Calculated properties

amorphous Al2O3 bearing 7.2 OH per nm², with adsorbed SiH3, intact molecule, surface coverage 0.90 nm^-2
functional: r2SCAN+rVV10
remark: one small patch, and a learned potential made the glass; the surface is metastable, as it has a lower form
shortest bond from adsorbate Si to surface O: 1.70 Å
maximum adsorption-induced Si–H bond length change: -0.006 Å